RPBE run on half-Heusler ScAuSn (F-43m), +3% uniaxial strain along [001] finished: min. optical phonon freq. at Γ (imag. as negative) = 135.7 cm-1
BLYP run on TiSi2TaC4 (No. 156), ε_biax = +1.6% in the (11-20) plane finished: mean density of states in a window of roughly ±0.2 eV centred on EF = 0.310 states/eV per atom